* GaB3N2P2, nanosheet, uniaxial strain ε_yy = -2%, y in-plane and ⊥ shortest lattice vector: PBEsol ionisation energy 5.2 eV
* tetragonal V3Mo5 (P4/mmm): PET-OMat-S (machine-learned potential) arithmetic mean of the Voigt and Reuss shear moduli 75.39 GPa, polycrystalline Young's modulus (Hill) 203.7 GPa, C11 380.7 GPa, C12 147.2 GPa, C13 151.3 GPa, C33 384.1 GPa
* Ag2CuInS4 (I-42m), +1.6% biaxial strain in the (001) plane, other dimensions held: PBEsol strain energy E_s 4.577 meV atom⁻¹, mean in-plane stress (negative in compression) 2.162 GPa
* triclinic Y4Bi2Se9 (P-1): MACE-MPA-0+D3(BJ) (machine-learned potential) mean atomic volume 28 Å³ per atom
* rhombohedral CoAgAl6 (R3m): SevenNet-0 (machine-learned potential) bulk modulus K 87 GPa
* trigonal Pb2CdBeS4 (P3m1), with the lattice vectors of Pb2CdBeSe4: WC conduction-band effective mass 0.92 m₀
* rhombohedral RbAgC2N2 (R-3m): LDA formation enthalpy 0.1 eV per atom
* Cr3Fe (Pm-3n): MEAM (force field) bulk modulus K 188 GPa